Simulation summary

r2SCAN run on Pd8 Pt1 Sr3 (C2/m, #12), substitutional cadmium on the palladium site (Cd_Pd) (7-fold site), 1 in 24 finished: substitution energy = -0.3 eV
r2SCAN run on Al1 O3 Sn1 (P-31m, #162) finished: calculated widest gap near the Fermi level = 2.637 eV, calculated gap between filled and empty levels = 2.637 eV
r2SCAN+SOC run on C6 Ta2 V3 W1 (C2/m, #12), neutral vacancy on the tantalum sublattice (v_Ta), 24-atom cell finished: density of states within about 0.4 eV of the Fermi level = 0.392 states/eV per atom
HSE06 run on I1 P1 Sr1 Zr1 (R3m, #160), substitutional calcium on the strontium site (Ca_Sr), 1 in 7 (remark: doubtful: it includes the strain energy of another functional's geometry) finished: substitution energy = 0.0 eV
r2SCAN run on Co5 Cr1 (C2/m, #12), (1 0 0) surface, 3.7 Å film finished: net magnetic moment = 1.9 μB per atom
HSE06 run on Ga4P2AsSb (P2221), Si substituting for As, 1 in 4 (remark: doubtful: it includes the strain energy of another functional's geometry) finished: substitution energy = 1.8 eV
r2SCAN run on InAl3P2As2 (Amm2), neutral As vacancy (next to 4 Al), 32-atom cell finished: calculated widest gap near the Fermi level = 0.371 eV, calculated gap between filled and empty levels = 0.255 eV
r2SCAN run on Ga2 Y1 Zn1 (P4/mmm, #123), substitutional lanthanum on the yttrium site (La_Y), 1 in 8 finished: substitution energy = 0.7 eV
HISS run on Co3 Hf1 Zr2 (P-3m1, #164) (remark: doubtful) finished: net magnetic moment = 0.5 μB per atom
DD-RSH-CAM run on I6 In1 Rb1 Tl1 Y1 (R3, #146) finished: calculated band gap = 4.1 eV
HISS run on Ir1 Nb1 (P4/mmm, #123), (1 0 1) surface, 4.6 Å film (remark: doubtful: the cells may differ in a second way, such as a distortion that only some of them made, so their differences needn't come from the stated change) finished: work function = 4.5 eV
HSE06 run on Al1 C1 Nb1 (P4/nmm, #129), neutral vacancy on the carbon sublattice (V_C), 48-atom cell finished: density of states within about 0.4 eV of the Fermi level = 0.380 states/eV per atom
HISS run on Ga2 Sc2 Zr1, slab cut parallel to the (101) plane, about 12 Å thick (on the ordered crystal's own axes), with Al for the outermost Ga finished: work function = 3.5 eV
HSE06 run on Cu2 Si1 Te3 (Cc, #9) (remark: doubtful: it includes the strain energy of another functional's geometry) finished: formation energy = -0.2 eV per atom
LDA run on Au1 Cu1 In1 Y1, slab cut parallel to the (110) plane, about 10 Å thick, with Cd for the outermost Au finished: density of states within about 0.2 eV of the Fermi level = 0.584 states/eV per atom
optB88-vdW run on Y2Ge3 (Immm), (001) surface, 4.2 Å film finished: density of states within about 0.2 eV of the Fermi level = 1.027 states/eV per atom
r2SCAN+rVV10 run on ordered Sn0.4Si0.2Ge0.4 (C2/m, #12), (0 1 0) surface, 3.8 Å film finished: work function = 4.7 eV
EAM (force field) run on L12 AgCu3 finished: volume = 14 Å³ per atom
HSE06 run on At1 O1 Tl3 (P6_3/mmc, #194), (10-10) surface, 12.4 Å film finished: ionization potential = 5.4 eV
MACE-MPA-0 (machine-learned potential) run on LuScFe4C4 (F222) finished: formation energy = -0.3 eV per atom
rev-vdW-DF2 run on P2 Se4 Zr5 (C2/m, #12), substitutional lead on the zirconium site (Pb_Zr) (site 1 of 3), 1 in 15 finished: density of states within about 0.4 eV of the Fermi level = 0.432 states/eV per atom
PBEsol run on Cu6 Ga6 Zr1 (C2/m, #12), neutral vacancy on the gallium sublattice (V_Ga) (site 1 of 3), 26-atom cell, from the pure elements finished: formation energy = 1.9 eV
r2SCAN run on Ir2 Ni1 O6 (P4_2/mnm, #136) finished: density of states within about 0.4 eV of the Fermi level = 0.506 states/eV per atom, spin polarisation near the Fermi level = 22.57 %, largest spin moment on one atom = 1.434 μB
PBEsol run on CuAuAl2Se4 (I-4) finished: bulk modulus = 71 GPa